{"compound": "monoclinic ZrO2", "space_group": "P21/c", "system": "Si on Zr's site next to interstitial F, charge -1, C1 symmetry, local vibrational mode: the highest of 4, shared by the defect's Si and F", "method": "DFT-r2SCAN", "proportion of the vibrational mode's kinetic energy localised on the silicon of the defect": 0.46, "proportion of the vibrational mode's kinetic energy localised on the fluorine of the defect": 0.31, "fraction of the mode's kinetic energy on one O atom 1.60 Å from the defect Si atom": 0.19, "fraction of the mode's kinetic energy on one O atom 1.62 Å from the defect Si atom": 0.02}
{"compound": "decomposition of adsorbed Hf(NH₃)I₄ to adsorbed HfI₄ and adsorbed NH₃ on Hf/N-terminated HfN(100)", "method": "harmonic transition-state theory on r2SCAN+rVV10//rev-vdW-DF2", "remark": "the same calculation in rev-vdW-DF2 missed its lab check on barriers; only an estimate, as no saddle converged", "log10 k_fwd (s⁻¹) at 200 °C": 4.1, "log10 k_fwd (s⁻¹) at 300 °C": 5.9, "log10 k_fwd (s⁻¹) at 400 °C": 7.2, "base-10 logarithm of the per-site reverse rate constant in s⁻¹ at 300 °C and unit coverages": 5.1}
{"compound": "reaction HCHO* → HCO* + H* on Ru(0001) precovered with 0.6 p-cymene per nm²", "system": "1.59 nm² cell, cymene: p-cymene", "method": "rev-vdW-DF2", "d_TS(C-H), breaking bond [Å]": 1.55, "magnitude of the imaginary frequency at the transition state in the rigid-slab approximation [1/cm]": 673, "net atomic Bader charges summed over the adsorbate in the transition state [e]": -0.66, "E_ZPE(TS) − E_ZPE(IS) [eV]": -0.15}
{"compound": "(CH₃)₂NNH₂* → N(CH₃)₂* + NH₂* on NH-precovered Ir(111) (7.8 NH/nm²)", "system": "1.03 nm² of surface per periodic cell", "method": "rev-vdW-DF2", "remark": "this method missed its lab check on clean surfaces' barriers; the layer has a lower arrangement that the search missed", "barrier height from the adsorbed reactant to the transition state [eV]": 0.71}
{"compound": "transition state of the gas-phase ligand exchange WCl6 + Al(N(CH3)2)3 → W(N(CH3)2)Cl5 + Al(N(CH3)2)2Cl", "system": "step 1 of 2 on the singlet surface", "method": "ωB97X-V", "r(W–Cl) of the scissile bond [Å]": 2.41, "Mayer bond order of the reaction's scissile W–Cl bond": 0.79, "r(Al–N) of the scissile bond [Å]": 1.83, "Mayer bond order of the reaction's scissile Al–N bond": 0.94, "d(W–N) for the bond formed by the reaction [Å]": 3.64, "Mayer bond order of the new W–N bond made by the reaction": 0.17}
{"compound": "amorphous In-Ga-Zn oxide (In:Ga:Zn = 3:1:2)", "system": "Ga atom (bonded to 4 O; to 5 O without the defect; 1.84 Å from the defect) at an O vacancy (charge 0; the missing O was bonded to 3 In and 1 Ga; nearest metals In at 1.5 Å, Ga at 1.8 Å, In at 2.3 Å, In at 2.4 Å and Zn at 3.0 Å)", "method": "DFT-r2SCAN", "remark": "such values missed their lab check; a learned potential made the glass; it may ionize in a larger cell; the sign means little, as η is near 1", "⁷¹Ga C_Q [MHz]": -13.3, "EFG tensor asymmetry": 0.91}
{"compound": "zinc-blende AlAs", "space_group": "F-43m", "system": "Ge on As's site, charge +1, 2 unpaired electrons, no free-carrier scattering, 1e20 defects/cm³, 300 K, relaxation-time approximation", "method": "r2SCAN + T-matrix and Boltzmann transport", "remark": "this method missed its lab check on dopants that give free carriers; the defect's scattering is probably a little low; leaves out scattering by the defect's spin or reorientation; rough, as its electronic state depends on the k-points; sensitive to a small gap between the defect's levels", "cut-off frequency below which phonon modes account for 50% of the lattice heat conduction [THz]": 1.7, "phonon mean free path at 50% cumulative thermal conductivity [nm]": 260}
{"compound": "Ge(100)-(2×1):H (one H on each dimer atom) with 3.1 H per nm² replaced by F", "system": "removal of one surface atom as GeF(g), simulation cell with a 1.28 nm² cross-section parallel to the surface", "method": "RPBE//r2SCAN+rVV10", "remark": "not checked against measurements; an upper bound", "minimum removal energy over the sites sampled, any ligands coming from the surface [eV]": 3.63}